First-principles data

Formula & Space group & System & Method & Remark & Result \\
\hline
tetragonal Fe-Mn compound FeMn$_5$ & P4/mmm & - & SevenNet-l3i5 (machine-learned potential) & - & arithmetic mean of the Voigt and Reuss shear moduli 89.18 GPa; Hill Young's modulus E$_H$ 240.0 GPa; C$_{11}$ 449.7 GPa; C$_{12}$ 126.1 GPa; C$_{13}$ 232.0 GPa; C$_{33}$ 275.7 GPa \\
orthorhombic Mn-Cu-Al compound Mn$_3$CuAl$_4$ & Pmmm & biaxial ε$_∥$ = -2.4%, (001) plane & DFT (PBEsol) & - & volume per atom 12.0 A^3/atom \\
trigonal SiP$_2$O$_6$F$_2$ & P$\bar{3}$ & - & SevenNet-0+D3(BJ) (machine-learned potential) & - & enthalpy of formation -2.48 eV per atom \\
rhombohedral ordered Mg$_{1.5}$Zn$_{0.5}$VO$_4$ & R$\bar{3}$m & +2.4% axial strain in the [0001] direction & DFT (r2SCAN) & - & largest single-site spin moment (m$_{max}$) 1.038 Bohr magnetons; elastic strain energy 4.245 meV atom⁻¹; uniaxial normal stress (compression negative) 5.690 GPa \\
monoclinic BaAs$_2$O$_6$ & C2/c & +1.5% axial strain in the [001] direction & HLE17 & - & calculated band-gap energy 3.43 eV \\
rhombohedral Rb$_2$Sn$_2$O$_3$ (rubidium tin oxide) & R$\bar{3}$m & +3.6% shear deformation between [1$\bar{1}$00] and [0001] & DFT (PBEsol) & - & calculated minimum direct band gap 0.924 eV \\
monoclinic KHSe & P2$_1$/m & using the RbHSe cell parameters & hybrid DFT (HSE06) & - & Debye temperature Θ$_D$ from the average sound velocity 133.1 K \\
tetragonal Hf-Pt-Ga-Bi compound Hf$_2$Pt$_2$GaBi & P$\bar{4}$m2 & - & hybrid DFT (HSE06) & - & volume per atom 20.8 A^3/atom \\
orthorhombic Ti$_4$CN$_3$ & Cmmm & +0.8% axial strain in the [010] direction & DFT (r2SCAN) & - & DOS near E$_F$ (about ±0.2 eV) 0.364 states/eV per atom; elastic strain energy 0.869 meV atom⁻¹; uniaxial normal stress (compression negative) 4.056 GPa \\
rhombohedral AcOH & R$\bar{3}$m & - & DFT (PBEsol) & - & C$_{33}$ 123.7 GPa; C$_{44}$ 34.30 GPa; Poisson's ratio (Hill) 0.286; longitudinal wave speed c$_L$ in a polycrystal 4.167 km s⁻¹; transverse acoustic velocity v$_T$ in polycrystalline form 2.280 km s⁻¹; Debye temperature Θ$_D$ from the average sound velocity 293.4 K \\
monoclinic Mo$_3$PtS$_7$Te & Pm & -1.2% axial strain in the [100] direction & r2SCAN+D3(BJ) & - & calculated band-gap energy 0.00 eV \\
MgHg2Zn2Se5 & C2221 & - & DFT (PBEsol) & - & volume per atom 25.7 A^3/atom \\
monoclinic Ga$_2$Al$_3$BAs$_6$ & Cm & - & DFT (r2SCAN) & - & shortest center-to-vertex distance in the As coordination polyhedron 2.119 angstrom; first-shell As bond distance (max.) 2.539 angstrom \\
Heusler Co$_2$MnGa & - & - & DFT (PBEsol) & - & volume per atom 11.2 A^3/atom \\
orthorhombic C$_2$Cl$_4$N$_3$P & Cmcm & at 0.5 gigapascals & DFT (LDA) & - & calculated minimum direct band gap 3.378 eV \\
tetragonal La$_2$NiO$_4$ (lanthanum nickel oxide) & I4/mmm & +4.5% axial strain in the [001] direction & DFT (PBEsol) & not the ground state; doubtful: two programs disagree under PBEsol & elastic strain energy 10.49 meV atom⁻¹ \\
tetragonal Zn$_4$O$_3$Te & I$\bar{4}$2m & - & CAM-B3LYP & doubtful & calculated minimum direct band gap 4.180 eV \\
rhombohedral YSc$_3$O$_6$ (yttrium scandium oxide) & R$\bar{3}$ & - & DFT (r2SCAN) & - & calculated band-gap energy 4.69 eV \\
hexagonal SrCaNI & P6$_3$mc & - & DFT (PBEsol) & doubtful & directional harmonic mean hole mass ⟨1/m$_h$*⟩⁻¹ 5.757 mₑ \\
cubic Ti-Al compound Ti$_3$Al & Pm$\bar{3}$n & using the V$_3$Al cell parameters & hybrid DFT (HSE06) & - & DOS near E$_F$ (about ±0.2 eV) 0.819 states/eV per atom \\
Ni7AgIn4 & Imm2 & at 7.5 GPa & DFT (PBEsol) & - & calculated band-gap energy 0.00 eV \\
triclinic Pd-Al compound Pd$_7$Al & P$\bar{1}$ & - & DFT (r2SCAN) & - & DOS near E$_F$ (about ±0.2 eV) 1.151 states/eV per atom \\
Te2Se & P63mc & +1.5% uniaxial strain along [0001] & r2SCAN+rVV10 & - & m$_e$* 0.12 mₑ \\
trigonal InSbTe$_3$ & P3m1 & - & DFT (LDA) & - & DOS near E$_F$ (about ±0.2 eV) 0.142 states/eV per atom \\